{"formula": "argutite (germanium dioxide)", "case": "Cd-for-Ge substitution (CdGe), net spin 2 μB at charge 0 and 1 μB at charge -1", "xc": "DD-r2SCAN", "remark": "such barriers missed their lab check, and real ones can be far lower", "classical barrier to hole trapping by the defect in charge state -1, from configuration-coordinate curves [eV]": 0.09, "Marcus barrier for valence-band hole capture by the -1 charge state [eV]": 0.08}
{"formula": "HfZrO4", "sg": "Pc", "case": "Ge on Hf's site, net spin 1 μB at charge -1 and 0 μB at charge -2", "xc": "HISS", "remark": "one charge is never the lowest (negative U); the host also self-traps holes; such barriers missed their lab check, and real ones can be far lower", "classical barrier to hole trapping by the defect in charge state -2, from configuration-coordinate curves [eV]": 1.85, "Marcus barrier for valence-band hole capture by the -2 charge state [eV]": 1.48}
{"formula": "β-gallium oxide", "case": "vacancy–Zr complex (VO–ZrGa), on the Ga site with 6 O neighbours at a mean 2.00 Å and the O site with 3 Ga neighbours at a mean 1.87 Å, net spin 1 μB at charge +2 and 0 μB at charge +1, in a metastable form at charge +2", "xc": "HISS", "remark": "one charge is never the lowest (negative U); the pair isn't bound at some charges; such barriers missed their lab check, and real ones can be far lower", "ΔEb for electron capture, q = +2 (classical, from potential energy curves along the configuration coordinate) [eV]": 0.41, "Marcus-theory energy barrier to electron capture, initial charge +2 [eV]": 0.43}
{"formula": "silicon", "case": "S–C complex (SSi–CSi), net spin 1 μB at charge +1 and 0 μB at charge 0", "xc": "DFT-HSE06", "remark": "from an extrapolated curve; such barriers missed their lab check, and real ones can be far lower", "classical barrier to hole trapping by the defect in charge state 0, from configuration-coordinate curves [eV]": 0.28}
{"formula": "baddeleyite (zirconia)", "case": "Cd-for-Zr substitution (CdZr), net spin 1 μB at charge +1 and 0 μB at charge 0", "xc": "DD-r2SCAN", "remark": "the same atoms are lower as another defect; the carrier changes its orbital on the way; the host also self-traps holes; from an extrapolated curve; such barriers missed their lab check, and real ones can be far lower", "classical barrier to hole trapping by the defect in charge state 0, from configuration-coordinate curves [eV]": 0.00}
{"formula": "antiferrodistortive strontium titanate", "case": "Mg-for-Ti substitution (MgTi), net spin 1 μB at charge -1 and 0 μB at charge -2", "xc": "DFT-HSE06", "remark": "one charge is never the lowest (negative U); depends on the cell's size; may include a distortion of the host itself; such barriers missed their lab check, and real ones can be far lower", "ΔEb for electron capture, q = -1 (classical, from potential energy curves along the configuration coordinate) [eV]": 0.38}
{"formula": "α-quartz silica", "sg": "P3_221", "case": "B at an interstitial site (B_i), net spin 0 μB at charge +1 and 1 μB at charge 0, in a metastable form at charge +1", "xc": "HISS", "remark": "one charge is never the lowest (negative U); such barriers missed their lab check, and real ones can be far lower", "ΔEb for electron capture, q = +1 (classical, from potential energy curves along the configuration coordinate) [eV]": 0.78, "Marcus-theory energy barrier to electron capture, initial charge +1 [eV]": 0.57, "Marcus barrier for valence-band hole capture by the 0 charge state [eV]": 2.03}
{"formula": "rutile SnO2", "sg": "P42/mnm", "case": "Al on Sn's site, net spin 1 μB at charge 0 and 0 μB at charge -1", "xc": "DD-r2SCAN", "remark": "the carrier changes its orbital on the way; from an extrapolated curve; such barriers missed their lab check, and real ones can be far lower", "classical barrier to hole trapping by the defect in charge state -1, from configuration-coordinate curves [eV]": 0.01}
{"formula": "corundum (alumina)", "case": "Mo-for-Al substitution (MoAl), net spin 1 μB at charge -2 and 0 μB at charge -3", "xc": "HISS", "remark": "such barriers missed their lab check, and real ones can be far lower", "ΔEb for electron capture, q = -2 (classical, from potential energy curves along the configuration coordinate) [eV]": 0.04, "Marcus-theory energy barrier to electron capture, initial charge -2 [eV]": 0.04}
{"formula": "hexagonal La2O3", "sg": "P-3m1", "case": "N on O's site, net spin 1 μB at charge +2 and 0 μB at charge +1", "xc": "DFT-r2SCAN", "remark": "one charge is never the lowest (negative U); such barriers missed their lab check, and real ones can be far lower", "ΔEb for electron capture, q = +2 (classical, from potential energy curves along the configuration coordinate) [eV]": 0.86, "Marcus-theory energy barrier to electron capture, initial charge +2 [eV]": 0.66}
{"formula": "anatase (titanium dioxide)", "case": "Fe-for-Ti substitution (FeTi), net spin 4 μB at charge +2 and 3 μB at charge +1", "xc": "HISS", "remark": "the same atoms are lower as another defect; the spin is unsure; a lower electronic state was found; the host also self-traps holes; such barriers missed their lab check, and real ones can be far lower", "classical barrier to hole trapping by the defect in charge state +1, from configuration-coordinate curves [eV]": 0.00, "Marcus barrier for valence-band hole capture by the +1 charge state [eV]": 0.00}
{"formula": "c-indium oxide", "case": "vacancy–Ga complex (VIn–GaIn), on the In site with 6 O neighbours at a mean 2.18 Å and the In site with 6 O neighbours at a mean 2.19 Å, net spin 1 μB at charge -2 and 0 μB at charge -3, in a metastable form at charge -2", "xc": "HISS", "remark": "one charge is never the lowest (negative U); such barriers missed their lab check, and real ones can be far lower", "ΔEb for electron capture, q = -2 (classical, from potential energy curves along the configuration coordinate) [eV]": 0.00, "Marcus-theory energy barrier to electron capture, initial charge -2 [eV]": 0.00}
{"formula": "gallium nitride", "case": "Ta at an interstitial site (Ta_i), net spin 1 μB at charge +4 and 0 μB at charge +3, in a metastable form at charge +3", "xc": "DFT-HSE06", "remark": "the same atoms are lower as another defect; such barriers missed their lab check, and real ones can be far lower", "ΔEb for electron capture, q = +4 (classical, from potential energy curves along the configuration coordinate) [eV]": 0.72, "Marcus-theory energy barrier to electron capture, initial charge +4 [eV]": 0.07, "classical barrier to hole trapping by the defect in charge state +3, from configuration-coordinate curves [eV]": 0.02, "Marcus barrier for valence-band hole capture by the +3 charge state [eV]": 0.00}
{"formula": "aluminum nitride", "case": "vacancy–C complex (VAl–CN), net spin 1 μB at charge +1 and 0 μB at charge 0, in a metastable form at charge +1", "xc": "DFT-HSE06", "remark": "it has rearranged away from the named sites; one charge is never the lowest (negative U); the same atoms are lower as another defect; such barriers missed their lab check, and real ones can be far lower", "ΔEb for electron capture, q = +1 (classical, from potential energy curves along the configuration coordinate) [eV]": 1.87, "Marcus-theory energy barrier to electron capture, initial charge +1 [eV]": 2.02, "Marcus barrier for valence-band hole capture by the 0 charge state [eV]": 0.35}
{"formula": "monoclinic hafnium oxide", "case": "W at an interstitial site (W_i), net spin 1 μB at charge -1 and 0 μB at charge -2", "xc": "DFT-r2SCAN", "remark": "the carrier changes its orbital on the way; such barriers missed their lab check, and real ones can be far lower", "ΔEb for electron capture, q = -1 (classical, from potential energy curves along the configuration coordinate) [eV]": 0.15, "Marcus-theory energy barrier to electron capture, initial charge -1 [eV]": 0.09}
{"formula": "3C-SiC", "sg": "F-43m", "case": "interstitial C, net spin 1 μB at charge +1 and 2 μB at charge 0", "xc": "HISS", "remark": "a lower electronic state was found; the spin is unsure; such barriers missed their lab check, and real ones can be far lower", "ΔEb for electron capture, q = +1 (classical, from potential energy curves along the configuration coordinate) [eV]": 0.02, "Marcus-theory energy barrier to electron capture, initial charge +1 [eV]": 0.02, "Marcus barrier for valence-band hole capture by the 0 charge state [eV]": 0.70}
{"formula": "magnesium oxide", "case": "C-for-O substitution (CO), net spin 1 μB at charge +5 and 0 μB at charge +4", "xc": "DFT-r2SCAN", "remark": "it has rearranged away from the named sites; one charge is never the lowest (negative U); an unsure charge correction; one charge would lose its carrier to a band; such barriers missed their lab check, and real ones can be far lower", "classical barrier to hole trapping by the defect in charge state +4, from configuration-coordinate curves [eV]": 0.94}
{"formula": "aluminum arsenide", "case": "H at an interstitial site (H_i), net spin 0 μB at charge +1 and 1 μB at charge 0", "xc": "DFT-HSE06", "remark": "one charge is never the lowest (negative U); one vibration describes it poorly; such barriers missed their lab check, and real ones can be far lower", "classical barrier to hole trapping by the defect in charge state 0, from configuration-coordinate curves [eV]": 0.00}
{"formula": "BN", "sg": "F-43m", "case": "C on B's site, net spin 0 μB at charge +1 and 1 μB at charge 0", "xc": "DFT-r2SCAN", "remark": "one charge is never the lowest (negative U); from an extrapolated curve; such barriers missed their lab check, and real ones can be far lower", "ΔEb for electron capture, q = +1 (classical, from potential energy curves along the configuration coordinate) [eV]": 0.32, "Marcus-theory energy barrier to electron capture, initial charge +1 [eV]": 0.26, "Marcus barrier for valence-band hole capture by the 0 charge state [eV]": 0.98}
{"formula": "bixbyite yttrium oxide", "case": "Sb-for-Y substitution (SbY), on the Y site with 6 O neighbours at a mean 2.28 Å, net spin 1 μB at charge +1 and 0 μB at charge 0", "xc": "HISS", "remark": "one charge is never the lowest (negative U); the host also self-traps holes; such barriers missed their lab check, and real ones can be far lower", "classical barrier to hole trapping by the defect in charge state 0, from configuration-coordinate curves [eV]": 0.63, "Marcus barrier for valence-band hole capture by the 0 charge state [eV]": 0.43}
{"formula": "β-silicon nitride", "case": "Si–Mg complex (SiN–MgSi), on the N site with 3 Si neighbours at a mean 1.74 Å, net spin 0 μB at charge -1 and 1 μB at charge -2, in a metastable form at charge -1", "xc": "DFT-HSE06", "remark": "from an extrapolated curve; such barriers missed their lab check, and real ones can be far lower", "ΔEb for electron capture, q = -1 (classical, from potential energy curves along the configuration coordinate) [eV]": 0.03}
{"formula": "gallium phosphide", "case": "Hf-for-Ga substitution (HfGa), net spin 1 μB at charge 0 and 2 μB at charge -1", "xc": "HISS", "remark": "such barriers missed their lab check, and real ones can be far lower", "ΔEb for electron capture, q = 0 (classical, from potential energy curves along the configuration coordinate) [eV]": 0.01, "Marcus-theory energy barrier to electron capture, initial charge 0 [eV]": 0.01}
{"formula": "diamond-cubic Ge", "sg": "Fd-3m", "case": "As on Ge's site next to P on Ge's site, net spin 0 μB at charge +2 and 1 μB at charge +1", "xc": "DFT-HSE06", "remark": "the pair isn't bound at some charges; such barriers missed their lab check, and real ones can be far lower", "classical barrier to hole trapping by the defect in charge state +1, from configuration-coordinate curves [eV]": 0.01}